First-principles data

Calculations on TaNbAg in P4/nmm with PBEsol yield an electronic DOS in a window of about ±0.2 eV centered on the Fermi energy of 0.651 states/eV per atom, a Hill shear modulus of 52.23 GPa, a Young's modulus (Voigt–Reuss–Hill average) of 142.8 GPa, an elastic modulus C11 of 240.3 GPa, an elastic modulus C12 of 153.9 GPa and an elastic modulus C13 of 141.9 GPa.
Calculations on VN in P-62m, hexagonal with TPSS yield an electronic DOS in a window of about ±0.2 eV centered on the Fermi energy of 0.308 states/eV per atom.
With WC, we obtain for TiBiS2 in P-6m2, hexagonal (applied [11-20]–[0001] shear of +5.4%) an electronic DOS in a window of about ±0.2 eV centered on the Fermi energy of 0.763 states/eV per atom, a Fermi velocity averaged over the Fermi surface of 3.907 10⁵ m/s, a spin polarization near the Fermi level of -2.28 % and a maximum spin magnetic moment on a single atom of 0.133 μB.
Calculations on ordered Mo0.75W0.25N in P-6m2, hexagonal ([11-20] axis strained uniaxially by +0.8%) with MGGAC yield an electronic DOS in a window of about ±0.2 eV centered on the Fermi energy of 0.520 states/eV per atom.
With HISS+SOC, we obtain for Sc2Si3 in Imm2, orthorhombic (with the lattice vectors of Y2Si3) an electronic DOS in a window of about ±0.2 eV centered on the Fermi energy of 0.293 states/eV per atom.
With LDA, we obtain for TaTiMn in Imma, orthorhombic an electronic DOS in a window of about ±0.2 eV centered on the Fermi energy of 0.791 states/eV per atom.
Calculations on Y3Ga in P4/mmm, tetragonal with LDA yield an electronic DOS in a window of about ±0.2 eV centered on the Fermi energy of 1.052 states/eV per atom and a Fermi velocity averaged over the Fermi surface of 2.753 10⁵ m/s.
With HISS, we obtain for Hf2PtAu in Cmmm an electronic DOS in a window of about ±0.2 eV centered on the Fermi energy of 0.601 states/eV per atom and a Fermi velocity averaged over the Fermi surface of 5.542 10⁵ m/s.
Calculations on ZrPtSe2Te2 in P3m1, trigonal (under uniaxial strain of +1.5% in the [11-20] direction, other dimensions fixed) with HSE06+D3(BJ) yield an electronic DOS in a window of about ±0.2 eV centered on the Fermi energy of 0.160 states/eV per atom, an E_strain of 2.309 meV per atom and a longitudinal stress in uniaxial tension (+) or compression (−) of 2.025 GPa.
With HSE06, we obtain for Ti6AuAs2 in P-62m an electronic DOS in a window of about ±0.2 eV centered on the Fermi energy of 0.466 states/eV per atom.
Calculations on ZrNbTa2Ge2 in P4mm with HSE06 yield an electronic DOS in a window of about ±0.2 eV centered on the Fermi energy of 0.311 states/eV per atom.
Calculations on ordered Ba0.5Sr0.5NbO3 in Fm-3m, cubic (P = 7.5 GPa) with HSE06 yield an electronic DOS in a window of about ±0.2 eV centered on the Fermi energy of 0.196 states/eV per atom.